{"formula": "Mg2CdZnS4 (010)", "sg": "Cm, monoclinic", "case": "9.9 Å film", "xc": "PBEsol", "surface energy per unit area [J m-2]": 0.50}
{"formula": "Au2Ag3", "sg": "Immm", "case": "(010) surface, 8.2 Å film", "xc": "MACE-MPA-0 (machine-learned potential)", "surface energy per unit area [J m-2]": 0.83}
{"formula": "Ba2SrGe6 (100)", "sg": "Immm, orthorhombic", "case": "4.7 Å film", "xc": "PBEsol", "surface energy per unit area [J m-2]": 0.63}
{"formula": "ZrRhAs", "sg": "Pnma", "case": "(010) surface, 5.9 Å film", "xc": "WC", "remark": "doubtful: it includes the strain energy of another functional's geometry", "surface energy per unit area [J m-2]": 2.20}
{"formula": "CaBi (110)", "sg": "P4/mmm, tetragonal", "case": "13.1 Å film", "xc": "HSE06", "remark": "doubtful: it includes the strain energy of another functional's geometry", "surface energy per unit area [J m-2]": 0.44}
{"formula": "Co3Si (110)", "sg": "Cmcm, orthorhombic", "case": "14.2 Å film", "xc": "r²SCAN", "surface energy per unit area [J m-2]": 2.07}
{"formula": "SrTaIr (100)", "sg": "P4/nmm, tetragonal", "case": "9.0 Å film", "xc": "vdW-DF2", "remark": "doubtful: it includes the strain energy of another functional's geometry", "surface energy per unit area [J m-2]": 1.30}
{"formula": "CsBeF3", "sg": "P212121", "case": "(100) surface, 4.8 Å film", "xc": "PBEsol", "surface energy per unit area [J m-2]": 0.16}
{"formula": "Pd5Ni (10-10)", "sg": "R32, rhombohedral", "case": "5.4 Å film", "xc": "PBEsol", "surface energy per unit area [J m-2]": 2.00}
{"formula": "NiCu5 (100)", "sg": "C2/m, monoclinic", "case": "7.5 Å film", "xc": "MACE-MPA-0 (machine-learned potential)", "surface energy per unit area [J m-2]": 1.57}
{"formula": "TlSe-type InGaTe2 (100)", "case": "16.5 Å film", "xc": "r2SCAN+rVV10", "surface energy per unit area [J m-2]": 0.31}
{"formula": "SrNi2Ga2 (010)", "sg": "Fddd, orthorhombic", "case": "7.8 Å film", "xc": "PBEsol", "surface energy per unit area [J m-2]": 1.16}
{"formula": "Zr3PtPd2Al3", "sg": "P-62m", "case": "(10-10) surface, 11.9 Å film", "xc": "WC", "remark": "doubtful: it includes the strain energy of another functional's geometry", "surface energy per unit area [J m-2]": 2.14}
{"formula": "Sc2HfGa (110)", "sg": "P4/mmm, tetragonal", "case": "9.0 Å film", "xc": "MS-PBEl", "remark": "doubtful: it includes the strain energy of another functional's geometry", "surface energy per unit area [J m-2]": 1.32}
{"formula": "MgLa3Al2", "sg": "P-3m1", "case": "(10-10) surface, 9.3 Å film", "xc": "HSE06", "remark": "doubtful: it includes the strain energy of another functional's geometry", "surface energy per unit area [J m-2]": 0.99}
{"formula": "Y5TiN6 (010)", "sg": "C2/m, monoclinic", "case": "10.1 Å film", "xc": "HISS+SOC", "remark": "doubtful: it includes the strain energy of another functional's geometry", "surface energy per unit area [J m-2]": 1.90}
{"formula": "Sn2HgBi2", "sg": "P4/mbm", "case": "(100) surface, 12.9 Å film", "xc": "PBEsol", "surface energy per unit area [J m-2]": 0.32}
{"formula": "MgYPdAg (110)", "sg": "F-43m, cubic", "case": "21.6 Å film", "xc": "MACE-MPA-0 (machine-learned potential)", "surface energy per unit area [J m-2]": 0.80}
{"formula": "Cu3AsSe4 (110)", "sg": "Pmn21, orthorhombic", "case": "10.1 Å film", "xc": "PBEsol", "surface energy per unit area [J m-2]": 0.34}
{"formula": "Ti4VIr3 (100)", "sg": "I4/mmm, tetragonal", "case": "6.5 Å film", "xc": "PBEsol", "surface energy per unit area [J m-2]": 2.49}
{"formula": "AgZn2Ga (110)", "sg": "P4/mmm, tetragonal", "case": "4.8 Å film", "xc": "MACE-MPA-0 (machine-learned potential)", "surface energy per unit area [J m-2]": 0.43}
{"formula": "BaSr3S4 (110)", "sg": "P4/mmm, tetragonal", "case": "6.1 Å film", "xc": "PET-MAD-S 1.6+D3(BJ) (machine-learned potential)", "surface energy per unit area [J m-2]": 0.52}
{"formula": "V3W5 (110)", "sg": "P4/mmm, tetragonal", "case": "10.9 Å film", "xc": "PBEsol", "surface energy per unit area [J m-2]": 3.37}
{"formula": "Ta8Ru (100)", "sg": "I4/mmm, tetragonal", "case": "9.7 Å film", "xc": "PET-OMAD-S (machine-learned potential)", "surface energy per unit area [J m-2]": 3.05}
{"formula": "BaSrIn (110)", "sg": "F-43m, cubic", "case": "5.8 Å film", "xc": "HSE06", "remark": "doubtful: it includes the strain energy of another functional's geometry", "surface energy per unit area [J m-2]": 0.39}
{"formula": "CaScCu2Ge2 (11-20)", "sg": "P-3m1, trigonal", "case": "6.3 Å film", "xc": "MACE-MPA-0 (machine-learned potential)", "surface energy per unit area [J m-2]": 1.13}
{"formula": "ZrTiN (001)", "sg": "C2/m, monoclinic", "case": "14.8 Å film", "xc": "PBEsol", "surface energy per unit area [J m-2]": 2.08}
{"formula": "YGaGe (11-20)", "sg": "P3m1, trigonal", "case": "4.1 Å film", "xc": "PBEsol", "remark": "doubtful: the cells may differ in a second way, such as a distortion that only some of them made, so their differences needn't come from the stated change", "surface energy per unit area [J m-2]": 1.11}
{"formula": "Ba4Rh2AuZn (11-20)", "sg": "P-6m2, hexagonal", "case": "11.3 Å film", "xc": "HSE06", "remark": "doubtful: it includes the strain energy of another functional's geometry", "surface energy per unit area [J m-2]": 0.46}
{"formula": "ScO", "sg": "R-3m", "case": "(11-20) surface, 6.6 Å film", "xc": "r²SCAN", "surface energy per unit area [J m-2]": 1.16}
{"formula": "Sc2Zr3Zn2 (11-20)", "sg": "R3m, rhombohedral", "case": "11.9 Å film", "xc": "BEEF-vdW", "remark": "doubtful: it includes the strain energy of another functional's geometry", "surface energy per unit area [J m-2]": 1.49}
{"formula": "Be3ZnO4", "sg": "I-42m", "case": "(100) surface, 8.0 Å film", "xc": "r2SCAN+D3(BJ)-ATM", "surface energy per unit area [J m-2]": 3.43}